Computed values

CdHgZn2Te4 [P-4m2, no. 115] by optB88-vdW => C11 63.11 GPa, C12 20.55 GPa, C13 34.59 GPa, C33 24.97 GPa
Ba3As2O2Se6 [P-3m1] by MACE-MPA-0 (machine-learned potential) => C11 19.48 GPa, C12 30.90 GPa, C13 19.48 GPa, C33 74.41 GPa, C44 1.14 GPa, max. Γ phonon freq. (computed cell) 767.6 cm^-1
Fe3Ni5 [R3m, no. 160] by PET-OMat-S (machine-learned potential) => C11 276.0 GPa, C12 138.4 GPa, C13 89.30 GPa, C33 346.4 GPa, C44 -145.6 GPa
NbW2AlN4 [P3m1, no. 156] by PBEsol (remark: doubtful: the cell is unstable against strain in DFT) => C11 261.8 GPa, C12 251.9 GPa, C13 202.4 GPa, C33 576.1 GPa, C44 -14.15 GPa
VNi [P4/mmm, no. 123] by MEAM (force field) => C11 291.5 GPa, C12 120.7 GPa, C13 151.2 GPa, C33 439.4 GPa, C44 113.7 GPa
Sc3Sn5 [P-62m, no. 189] by PET-OMAD-S (machine-learned potential) => C11 26.44 GPa, C12 103.2 GPa, C13 55.92 GPa, C33 95.65 GPa, C44 25.05 GPa, max. Γ phonon freq. (computed cell) 192.8 cm^-1
CsNa2CuS2 [I4/mmm] by PBEsol (remark: doubtful: the cell is unstable against strain in DFT) => C11 41.48 GPa, C12 10.07 GPa, C13 22.31 GPa, C33 42.62 GPa, C44 -3.90 GPa
V6Ga2C [I4/mmm, no. 139] by PBEsol (remark: doubtful: the cell is unstable against strain in DFT) => C11 188.7 GPa, C12 245.9 GPa, C13 166.8 GPa, C33 275.3 GPa, C44 121.9 GPa
Zr4NiGa [P4/mcc, no. 124] by PET-OMat-S (machine-learned potential) => C11 141.4 GPa, C12 83.35 GPa, C13 78.95 GPa, C33 134.7 GPa, C44 37.54 GPa
LaRhPF [P4/nmm, no. 129] by SevenNet-l3i5 (machine-learned potential) => C11 127.4 GPa, C12 137.8 GPa, C13 84.80 GPa, C33 148.5 GPa, C44 27.85 GPa
Ca2Pd3 [P4/mbm, no. 127] by MACE-MPA-0 (machine-learned potential) (remark: doubtful: the cell is unstable against strain in DFT) => C11 43.04 GPa, C12 103.7 GPa, C13 47.39 GPa, C33 87.90 GPa, C44 27.49 GPa
La4YSe5 [I4/mmm, no. 139] by PET-OMAD-S (machine-learned potential) => C11 93.73 GPa, C12 87.55 GPa, C13 17.51 GPa, C33 164.3 GPa, C44 -2.60 GPa
FeCo3Ga4 [P4/mmm, no. 123] by HSE12 (remark: doubtful) => C11 193.7 GPa, C12 82.99 GPa, C13 85.14 GPa, C33 47.80 GPa, C44 65.03 GPa
MnCu2Ga [Fm-3m, no. 225] by SevenNet-0 (machine-learned potential) => C11 90.35 GPa, C12 97.51 GPa, C44 30.03 GPa
K2NaSbO4 [I-4, no. 82] by MACE-MPA-0+D3(BJ) (machine-learned potential) => C11 80.32 GPa, C12 16.04 GPa, C13 28.86 GPa, C33 25.28 GPa, C44 12.08 GPa
ZrNiCuAl [F-43m, no. 216] by EAM (force field) => C11 101.0 GPa, C12 105.2 GPa, C44 50.25 GPa
Fe3Al5 [P4/mmm] by MEAM (force field) => C11 91.94 GPa, C12 131.5 GPa, C13 99.71 GPa, C33 135.6 GPa, C44 55.35 GPa
Mg2NiCu [Fm-3m, no. 225] by EAM (force field) => C11 74.61 GPa, C12 82.80 GPa, C44 50.45 GPa
LaAg3Sb2 [P-3m1, no. 164] by PET-OMat-S (machine-learned potential) => C11 118.0 GPa, C12 53.63 GPa, C13 37.83 GPa, C33 85.49 GPa, C44 7.38 GPa
SrPb2V2O8 [R-3m, no. 166] by PET-MAD-S 1.6+D3(BJ) (machine-learned potential) => C11 95.29 GPa, C12 89.90 GPa, C13 73.80 GPa, C33 183.7 GPa, C44 1.44 GPa, max. Γ phonon freq. (computed cell) 864.9 cm^-1
Ga2Sn2Bi [P4/mbm, no. 127] by PET-OMAD-S (machine-learned potential) => C11 49.68 GPa, C12 57.46 GPa, C13 38.64 GPa, C33 76.11 GPa, C44 8.74 GPa
CoCu6Al [R-3m, no. 166] by SevenNet-l3i5 (machine-learned potential) => C11 229.9 GPa, C12 115.6 GPa, C13 82.29 GPa, C33 251.0 GPa, C44 25.43 GPa
YVSe4 [I41/a, no. 88] by PET-OMAD-S (machine-learned potential) (remark: doubtful: the cell is unstable against strain in DFT) => C11 89.49 GPa, C12 55.98 GPa, C13 49.87 GPa, C33 85.74 GPa, C44 10.39 GPa
YScPd2 [Fm-3m, no. 225] by SevenNet-l3i5 (machine-learned potential) => C11 124.5 GPa, C12 85.35 GPa, C44 -204.1 GPa
SrCaGe [P4/nmm] by r²SCAN => C11 68.05 GPa, C12 2.15 GPa, C13 25.74 GPa, C33 61.28 GPa, longitudinal acoustic velocity (polycrystalline average) 4.194 km/s, shear sound speed (polycrystalline) 2.454 km/s
PdNi [P3m1, no. 156] by SevenNet-l3i5 (machine-learned potential) => C11 257.2 GPa, C12 132.8 GPa, C13 51.93 GPa, C33 140.6 GPa, C44 -46.38 GPa
InAu2Sb [P4/mmm, no. 123] by PET-MAD-S 1.6 (machine-learned potential) => C11 94.80 GPa, C12 101.3 GPa, C13 46.68 GPa, C33 138.1 GPa, C44 -6.90 GPa
MgTe [P42/mnm, no. 136] by SOGGA (remark: doubtful: the cell is unstable against strain in DFT) => C11 22.25 GPa, C12 39.52 GPa, C13 30.66 GPa, C33 59.05 GPa, C44 9.04 GPa
Cs2MgI4 [I4/mmm, no. 139] by PET-OMAD-S (machine-learned potential) => C11 25.27 GPa, C12 4.23 GPa, C13 6.89 GPa, C33 24.60 GPa, C44 -0.04 GPa
CoNi3 [R-3m, no. 166] by PBEsol (remark: doubtful: a label or description may not fit the structure that was computed) => C11 421.0 GPa, C12 159.2 GPa, C13 127.3 GPa, C33 441.4 GPa, C44 98.03 GPa
BaMoF6 [R-3m, no. 166] by PBEsol (remark: doubtful: the cell is unstable against strain in DFT) => C11 77.00 GPa, C12 56.15 GPa, C13 33.75 GPa, C33 96.39 GPa, C44 -11.92 GPa
TiIrCoGe [I-4m2, no. 119] by SevenNet-l3i5 (machine-learned potential) => C11 207.3 GPa, C12 211.5 GPa, C13 175.3 GPa, C33 250.3 GPa, C44 59.12 GPa